{"formula": "substitutional nitrogen impurity (N_O) in low-density (5.24 g cm⁻³) amorphous InGaZnO4", "case": "threefold O site in the pristine host with Zn at 2.00 Å and In at 2.04 and 2.05 Å, EF = EC, ½N2 and ½O2 as references", "xc": "DD-PBE0", "remark": "a learned potential made the glass; not checked against measurements, and a related check on crystals missed; one site in one model", "E^f (q = +1) [eV]": 5.51, "E^f (q = -1) [eV]": 3.18}
{"formula": "Mo(CO)(NO)* on Mo(111)", "xc": "optB88-vdW//rev-vdW-DF2", "remark": "the same calculation in rev-vdW-DF2 missed its lab check; some starts fell apart, so it may be short-lived", "formation energy referenced to solid Mo and gas-phase CH4, H2O, NH3 and H2 [eV]": 1.48}
{"formula": "adsorbed SiH2OC(CF3)(CHC(CF3)(O)) on Ir(211)", "xc": "rev-vdW-DF2", "remark": "this method missed its lab check; a pose with a barely broken bond is lower; some starts fell apart, so it may be short-lived", "E_f vs. H2O(g), CH4(g), SiH4(g), HF(g) and H2(g) [eV]": 5.85}
{"formula": "atomic hydrogen adsorbed on ruthenium (0001) with hydrogen preadsorbed at 7.5 atoms/nm²", "case": "1.59 nm² surface supercell", "xc": "r2SCAN+rVV10//rev-vdW-DF2", "remark": "the same calculation in rev-vdW-DF2 missed its lab check on clean surfaces", "formation energy referenced to gas-phase H2 [eV]": -0.66}